dimagnesium silicate (No. 164), Mn at the Si position (Mn_Si), 1/6 substitution by AM05 (remark: doubtful) => calculated widest gap near the Fermi level 1.059 eV; vs measured: undoped Mg2SiO4 (forsterite, Pnma): band gap = 8.4 eV (single crystal)
RbICl6 (No. 12) by DSH => calculated widest gap near the Fermi level 3.319 eV, calculated gap between filled and empty levels 3.319 eV
M-type LuTaO4 (C2/c), Mn substituting for Lu, 1 in 4 by revPBE0 => calculated widest gap near the Fermi level 3.679 eV, calculated gap between filled and empty levels 3.679 eV, net spin moment of the cell 4 μB, largest spin moment on one atom 3.523 μB
LaTl5S4 (P-1), neutral O interstitial, 30-atom cell by GW (G0W0 from r2SCAN) => calculated widest gap near the Fermi level 1.852 eV, calculated gap between filled and empty levels 1.852 eV
Mg2Zn3Se2Te3 (No. 8) by PBEsol+D3(BJ) => calculated widest gap near the Fermi level 0.644 eV, calculated gap between filled and empty levels 0.644 eV
Cs4Re6Se13 (No. 15) by HISS => calculated widest gap near the Fermi level 2.227 eV, calculated gap between filled and empty levels 2.227 eV
Cs3RhF6 (R-3), Ba substituting for Cs (site 1 of 2), 1 in 9 by PBEsol => calculated widest gap near the Fermi level 1.500 eV, calculated gap between filled and empty levels 0.000 eV
In7P6As (No. 1), Sn at the P position (Sn_P) (site 1 of 3), 1/18 substitution by HSE06 (remark: doubtful: the k-mesh, or the interpolation on it, may be too coarse) => calculated widest gap near the Fermi level 0.843 eV